Computed values

1. Al₄CoSr [#63]: PBE lattice constant a 4.088 Å, b lattice parameter 16.41 Å, c 6.780 Å
2. ordered CoGe₀.₅Si₀.₅ [#4], +3% biaxial strain in the (001) plane: PBEsol lattice constant a 4.609 Å, b lattice parameter 4.610 Å, c 4.382 Å, crystallographic density D_x 7.797 g/cm³, mean nearest-neighbour (NN) spacing 2.314 Å, d_min(Si–first shell) 2.281 Å
3. PtSnNbS₆ [#8]: PBE+D3(BJ) lattice constant a 12.61 Å, b lattice parameter 3.516 Å, c 8.386 Å, crystallographic density D_x 5.566 g/cm³, mean nearest-neighbour (NN) spacing 2.430 Å, lattice angle β of the conventional cell 105.9 deg
4. HfSSe [#156], at 1 GPa: PBE+D3(BJ) lattice constant a 3.638 Å, c 5.825 Å, crystallographic density D_x 7.201 g/cm³, mean nearest-neighbour (NN) spacing 2.572 Å, d_min(Hf–first shell) 2.528 Å, longest center-to-vertex distance in the Hf coordination polyhedron 2.661 Å
5. VNbCN [P4/mmm], -2.4% biaxial strain in the (001) plane: PBEsol lattice constant a 2.934 Å, c 4.364 Å, crystallographic density D_x 7.507 g/cm³, mean nearest-neighbour (NN) spacing 2.075 Å, d_min(V–first shell) 2.075 Å, longest center-to-vertex distance in the V coordination polyhedron 2.182 Å
6. Nb₂CN [#156], +1.5% biaxial strain in the (0001) plane: PBEsol lattice constant a 3.315 Å, c 5.640 Å, crystallographic density D_x 6.553 g/cm³, mean nearest-neighbour (NN) spacing 2.019 Å, d_min(Nb–first shell) 2.017 Å, longest center-to-vertex distance in the Nb coordination polyhedron 2.078 Å
7. AlBN₂ [#160], +2% biaxial strain in the (0001) plane: PBEsol lattice constant a 2.904 Å, c 13.93 Å, crystallographic density D_x 3.223 g/cm³, mean nearest-neighbour (NN) spacing 1.654 Å, d_min(B–first shell) 1.517 Å, longest center-to-vertex distance in the B coordination polyhedron 1.517 Å
8. RuZrBa₂O₆ [#225], at 1.5 GPa: PBEsol lattice constant a 8.117 Å, crystallographic density D_x 6.992 g/cm³, mean nearest-neighbour (NN) spacing 2.169 Å
9. Cu₅In₃O₄ [#12], at 5 GPa: PBE lattice constant a 8.499 Å, b lattice parameter 5.911 Å, crystallographic density D_x 6.580 g/cm³, mean nearest-neighbour (NN) spacing 1.983 Å
10. Cr₂Ca₃O₆ [#139]: PBE+U lattice constant a 3.872 Å, c 18.84 Å
11. ordered Mg₀.₅Hg₀.₂₅Zn₀.₂₅O [#99], P4mm order with 29% unlike pairs: PBE lattice constant a 3.011 Å, c 10.40 Å, crystallographic density D_x 6.666 g/cm³, mean nearest-neighbour (NN) spacing 2.077 Å
12. BP [P63/mmc]: rev-vdW-DF2 lattice constant a 3.210 Å, c 7.131 Å, crystallographic density D_x 2.180 g/cm³, mean nearest-neighbour (NN) spacing 1.853 Å; vs measured: BP (cubic, F-43m): density 2.97 g/cm³ (theoretical density)
13. Nb₄SiTe₄, nanosheet: PBEsol lattice constant a 4.815 Å, b lattice parameter 10.38 Å, mean nearest-neighbour (NN) spacing 2.677 Å, thickness between the outermost atoms 7.505 Å
14. Zr₂HfN₃ [#139], +0.8% uniaxial strain along [001]: PBEsol lattice constant a 3.202 Å, c 13.71 Å, crystallographic density D_x 9.520 g/cm³, mean nearest-neighbour (NN) spacing 2.244 Å, d_min(Hf–first shell) 2.222 Å, longest center-to-vertex distance in the Hf coordination polyhedron 2.264 Å
15. ordered Pd₂Ge₀.₅Si₀.₅ [#174], -1.5% biaxial strain in the (0001) plane: PBEsol lattice constant a 6.465 Å, c 7.098 Å, crystallographic density D_x 10.21 g/cm³, mean nearest-neighbour (NN) spacing 2.467 Å, d_min(Si–first shell) 2.424 Å, longest center-to-vertex distance in the Si coordination polyhedron 2.570 Å
16. Gd₂LiSi₃ [#191]: PBE+U lattice constant a 8.182 Å, c 4.083 Å